Simulation summary

clean silicon (001) surface with a 2×1 reconstruction, reaction H2O(g) → OH* + H* (dissociative adsorption) at the two atoms of one dimer (bare Ge and bare Ge), 2.36 nm² surface cell by r²SCAN+rVV10 → r(O-Ge), bond formed, in the product geometry 1.79 Å, r(H-Ge), bond formed, in the product geometry 1.53 Å